Computed values

HSE predicts that Ge on Al's site next to interstitial N in wurtzite AlN in P63mc (charge -1, spin 1/2, about Cs symmetry, nucleus: Al with 4 N at 1.89 to 1.91 Å, 2.72 Å from the atom with the most spin, mean of 2 alike) (remark: this charge is never the stable one) has an e²qQ/h of ²⁷Al of -1.71 MHz, an EFG asymmetry (Vxx − Vyy)/Vzz of 0.78, a net unpaired spin inside the atomic Voronoi polyhedron of 0.043 electrons, a s-projected spin magnetization within the atom's PAW sphere of -0.001 electrons, an atomic p spin population ρp (PAW sphere) of 0.002 electrons and an integrated d spin density inside the atomic PAW sphere of 0.006 electrons.
r2SCAN on HSE06 geometries predicts that Na_{Al} in alpha-Al2O3 (charge -1, spin 1/2, about C1 symmetry, nucleus: Al with 6 O at 1.84 to 2.01 Å, 1.87 Å from the atom with the most spin) has an e²qQ/h of ²⁷Al of -1.98 MHz and a net unpaired spin inside the atomic Voronoi polyhedron of -0.005 electrons.